Calculated properties

Calculations on an isolated sheet of ScSbSeTe2 (uniaxial ε = -0.5% along the shortest lattice translation) with DFT-HSE06 yield a computed direct gap E_g,dir of 1.347 eV.